Calculated properties

O vacancy in the interface region of SiO2 on Si(001), model 3, 0.9 Å into the Si from interface 1, total charge 0, reaction: among the atoms of Si-Si + NH3, a step that breaks N-H and forms Si-H
functional: RPBE
remark: one path at one site in one model; not checked against measurements
energy difference between final and initial states, E_f − Ei: -0.06 eV

normal Ga-O bond near the interface of a-SiO2 on beta-Ga2O3(-201), 0.0 Å into the β-Ga2O3 from interface 1, total charge 0, reaction: Ga-O + NH3 → Ga-NH2 + H-O
functional: HSE06
remark: one path at one site in one model; an end point may not be fully relaxed; the path dips below its start; not checked against measurements
energy difference between final and initial states, E_f − Ei: 0.45 eV